crystal  system  functional  remark  result
(-111) facet of monoclinic HfO2 hydroxylated to 2.3 terminal and 2.3 bridging OH sites per nm²  band of the Hf-Cl stretch of Cl bonded to Hf (mixed with the skeletal bend at Hf bonded to three Cl and three O; skeletal bend at Hf bonded to Cl and six O; one mode per cell) at the reacting site after the step O-H* + HfCl4 → O-HfCl3* + HCl, in-plane cell area of 1.3 nm²  rev-vdW-DF2  such values missed their lab check in r2SCAN+rVV10; the product may have lower forms; less sure, as it couples to atoms that were held  vibrational frequency in the harmonic approximation 349 cm^-1
cubic yttrium(III) oxide  vacant yttrium site next to a titanium-for-yttrium substitution, minimum-energy geometry along the jump path  hybrid DFT (HSE06)  a rival form or path lies close; not checked against measurements  defect relaxation volume in charge state -2 at E_F = E_VBM -2.6 Å³; relaxation volume in charge state -2 with the Fermi level at the conduction band minimum -11.8 Å³
transition state of the gas-phase silylation Ir(C2H4)2Cp + SiH4 → Ir(C2H4)2(SiH3) + CpH  elementary reaction 1 of 2 in the spin-singlet route  ωB97X-D3(BJ)  -  H–C distance (bond formed in the reaction) 2.61 Å; hydrogen-carbon bond order from Mayer analysis for the bond that the reaction forms 0.00
zinc blende Al0.67Sc0.33N with Mg on 2.08% of the cation sites and Ti on 2.08% of the cation sites  stress-free, one quasi-random Al30Sc16TiMgN48 cell  HSE06 on r²SCAN+rVV10 geometries  not checked against measurements  VBM position with the wurtzite VBM as zero, anion-aligned 0.02 eV; conduction band minimum relative to that of the wurtzite phase, anion-aligned -0.51 eV